Simulation summary

AA-stacked bilayer WS₂ (parallel, AbA AbA), with +1% biaxial strain applied, stacking notation starts at the bottom, capitals mark anions by HSE06-D3(BJ) on r2SCAN+rVV10 geometries (remark: not checked against measurements; sensitive to the layer spacing, which this method didn't relax) -> E − E(AbA BcB) 124.26 meV per unit cell
BH₂N(CH₃)₂* dissociation to BHN(CH₃)₂* + H* at the (111) surface of molybdenum by RPBE//rev-vdW-DF2 -> forward activation barrier from the adsorbed reactant 0.09 eV, TS energy vs. gas-phase reactant -0.68 eV
breaking of the Si-N bond of the SiN_x model cluster Si(NHSiH₃)₂(OH)-NHSiH₃ by the H₃PO₄/H₃O⁺ pair in water, associative reaction path, 1 M etchant as a preformed complex, 3 added explicit waters by ωB97M-V/C-PCM//B3LYP-D4 (remark: this method missed its lab check) -> ΔG_RC relative to isolated reactants (T = 25 °C) 15.9 kJ mol⁻¹, activation free energy from the separated reactants to the first transition state (Si–O bond formation) at 25 °C 47.3 kJ mol⁻¹, ΔG(INT1, adduct) at 25 °C relative to separated reactants 17.3 kJ mol⁻¹, Gibbs free energy of the second intermediate (adduct) relative to the separated reactants at 25 °C 9.4 kJ mol⁻¹, ΔG(separated reactants → TS2) at 25 °C (H transfer) 0.7 kJ mol⁻¹, ΔG(separated reactants → adduct IM3) at 25 °C -7.8 kJ mol⁻¹
ZrO₂:Sb (Pca2₁, 12.5% cation-site substitution, 3.12% of O sites vacant for charge balance), zero external stress, random alloy modelled by one Zr₂₈Sb₄O₆₂ SQS by r2SCAN+rVV10 (remark: not checked against measurements) -> average high-frequency dielectric constant ε_∞ 5.24